| Crystal | Space group | Case | Method | ΔE vs. the undeformed cell [meV per atom] | Average of the two in-plane principal stresses (tension taken as positive) [GPa] |
|---|---|---|---|---|---|
| tetragonal Ba₂HfO₄ | I4/mmm, no. 139 | (110) plane strained biaxially by -1% | MACE-MPA-0 (machine-learned potential) | 2.424 | -2.305 |